Simulation summary

| Formula | Space group | Case | Method | Remark | Result |
|---|---|---|---|---|---|
| amorphous In-Ga-Zn-O (In:Ga:Zn = 1:3:6) | - | O atom (bonded to 2 Ga and 1 Zn; 2.40 Å from the defect) at an O vacancy holding one H (charge +1; as H on metal; the missing O was bonded to 1 Ga and 3 Zn; nearest metals Ga at 1.7 Å, Zn at 2.0 Å, Zn at 2.1 Å, Zn at 2.6 Å and Zn at 3.4 Å) | r2SCAN meta-GGA | not checked against measurements; a learned potential made the glass; without the cell's charged background, about 0.2 eV higher per unit of positive charge; with the core hole its sign may differ | initial-state contribution to the O 1s binding energy shift from the average over O atoms in the defect-free film -0.21 eV; O 1s BE shift (initial state only, same atom, defective minus pristine) -0.02 eV |
| H-covered GaP(001)-2×2 | - | neutral Te atom on P's site, one H on each dimer, 1.18 nm² cell | r2SCAN+rVV10 | this method missed its lab check | segregation energy from the ninth to the third atomic layer (negative if favourable) -0.39 eV; ΔE_seg, 9th → 5th atomic layer (< 0 if favourable) -0.08 eV; seventh-layer segregation energy relative to the ninth atomic layer (negative if favorable) -0.09 eV |
| RhAl (rhodium aluminide) | Pm-3m | vacancy-assisted Mo migration, on Rh's site, paired with a vacancy of Rh | optB86b-vdW on r2SCAN geometries | the same calculation in r2SCAN missed its lab check | extrinsic diffusion activation energy (fixed vacancy concentration) 3.40 eV |
| Ce-substituted Pca2₁ HfO2, 12.5% of cation sites | - | clamped to the polar phase's (111) plane at -2% biaxial strain, in its own lowest orientation, one quasi-random Hf28Ce4O64 cell | HSE06 on r2SCAN+rVV10 geometries | not checked against measurements | calculated VBM–CBM gap (counting any defect levels) 4.00 eV |
| Al3InP4 | P-43m | Cd-for-In substitution, an ordered alloy, with the pure elements as reservoirs | rev-vdW-DF2 with HSE06 band edges | not checked against measurements | defect formation energy at mid-gap 0.63 eV; ground-state defect charge for EF − EV = Eg/2 -1 e |
| surface reaction Ni(CH2CHCH2)2(ads) → Ni(CH2CHCH2)(CH2CHCH)(ads) + H(ads) on Ni/Si-terminated NiSi(111) initially covered with 5.2 I adatoms per nm² | - | 1.16 nm² cell | optB88-vdW//rev-vdW-DF2 | the same calculation in rev-vdW-DF2 missed its lab check on clean surfaces' barriers; the layer rearranges into a higher form than its reference, and a lower one may exist | reaction barrier measured from the adsorbed reactant 1.07 eV; transition-state energy relative to the gas-phase reactant 0.22 eV; difference in gas-referenced transition-state energy between the covered and clean surfaces (covered − clean) 2.26 eV |
| O diffusion along the Σ3 (111)[1-10] symmetric tilt grain boundary in bcc W | - | - | DFT (PBEsol) | the same calculation in r2SCAN missed its lab check | Q along [1-10] (formation + migration) 1.61 eV; Q along [11-2] (formation + migration) 1.61 eV; activation energy in the easiest direction minus the bulk value 1.41 eV; ΔQ + E_seg for the direction of lowest activation energy, with ΔQ = Qgb − Q_bulk -2.15 eV |
| hydroxylated m-HfO2(001) with 7.6 bridging OH/nm² | - | band of the antisymmetric Hf-O stretch of O bonded to three Hf (mixed with the symmetric Hf-O stretch of OH bonded to two Hf; the 3rd highest in wavenumber of 3 such; one mode per cell) at the reacting site after the step O-H* + HfCl4 → O-HfCl3* + HCl, 1.1 nm² cell | rev-vdW-DF2 | such values missed their lab check in r2SCAN+rVV10; the product may have lower forms; less sure, as it couples to atoms that were held | vibrational frequency in the harmonic approximation 495 cm^-1 |
| Ti3SiC2 (titanium carbosilicide) | P63/mmc | interstitial Ir | r2SCAN meta-GGA | not checked against measurements | E_sol(Ir) vs. bulk Ir -0.05 eV |
| NH2- and NH-covered beta-phase Si3N4(0001) (6.0 and 6.0 per nm², respectively) | - | N atom (in C2CoNO3; bonded to O and Co) of the adsorbed product of the step Co(CO)3(NO) → Co(CO)2(NO)* + CO, coverage 0.67 per nm² | r2SCAN ΔSCF on r2SCAN+rVV10 geometries | its lab check passed, but had no case like this; the product may have lower forms; less sure, as electrons probably drifted into a level that the hole pulls down | N 1s binding energy (referenced to the vacuum level of the adsorbate-free surface, calibrated to one measured line) 405.24 eV; N 1s relative binding energy (substrate line set to zero) 4.82 eV; N 1s core-level shift from the substrate line (final-state part only) -0.25 eV |
| aqueous cleavage of the Ge-Si bond of Ge(OH)-Si at a corner of a ten-atom cage cut from silicon and capped with H, as on a (111) face, with Si elsewhere (a cluster model of SiGe) by HF2⁻ | - | 3 further explicit waters, etchant at 1 mol/L, direct path with no adduct | LC-ωPBE-D3(BJ)/SMD//B3LYP-D4 | this method missed its lab check; the change with temperature is unreliable; a lower path may exist; ωB97M-V's barriers for Ge and SiGe are far above those from measured etch rates | log10(k_Eyring/s⁻¹) per bond at 80 °C with 1 mol/L etchant -13.4 |
| MgO | Fm-3m | Ga on Mg's site next to a vacancy of Mg, charge 0, spin 1/2, about Cs symmetry, nucleus: O with 6 Mg at 2.08 to 2.14 Å, 2.94 Å from the atom with the most spin, mean of 2 alike | HSE06 hybrid DFT | HSE06, which gave the structure, may spread the hole too far | ¹⁷O HFC principal value Aii (lowest in magnitude) 2.73 MHz; oxygen-17 hyperfine interaction tensor eigenvalue with the middle absolute value 2.76 MHz; largest-magnitude principal value of the ¹⁷O hyperfine tensor -11.9 MHz; core correction A1c to the ¹⁷O Fermi-contact hyperfine coupling 3.90 MHz |
| cyclic C(CHCHO)CHCHCHCH adsorbed on the Rh(100) surface | - | - | r2SCAN+rVV10//rev-vdW-DF2 | the same calculation in rev-vdW-DF2 missed its lab check on binding energies | harmonic Gibbs free energy of adsorption at 10 Pa and 200 °C -4.08 eV; harmonic Gibbs free energy of adsorption at 10 Pa and 300 °C -3.76 eV; harmonic Gibbs free energy of adsorption at 10 Pa and 400 °C -3.44 eV |
| vacant O site near the boundary between Al2SiO5 and GaN(0001) | - | 4.0 Å into the amorphous Al2SiO5 from interface 1, the Ga face, (0001), of GaN against Al2SiO5, at a site bonded to 2 Al + 1 Si, Fermi level at the VBM of GaN, against O2 molecules | HISS | one site in one model; a nearby site is lower; a lower state of another sort isn't counted; includes a wider rearrangement of the stack; not checked against measurements | E_form(q = +1) 3.87 eV |
| the reaction chd* → cyclo[CH2CHCHCHCHCH]* + H* on Ir(111) precovered with 2.9 CH2CHCH2 per nm² | - | 1.03 nm² cell, chd: 1,3-cyclohexadiene | harmonic transition-state theory on rev-vdW-DF2 | this method missed its lab check on clean surfaces' barriers; the layer rearranges into a higher form than its reference, and a lower one may exist; any barrier to entering the layer is left out; may be too fast, as any rise to the separated fragments isn't counted | log10 of the reactive sticking coefficient at 300 °C, neglecting site blocking by the layer 0.0 |
| gas-phase ion-pair formation e⁻ + Cr(CO)4(SMe2) → Cr(CO)3(SMe2)⁻ + CO⁺ + e⁻ | - | - | ωB97M-V//ωB97X-D3(BJ) | not checked against measurements; the double hybrid and the other functionals disagree | thermodynamic energy threshold E_thr at 0 K 14.96 eV |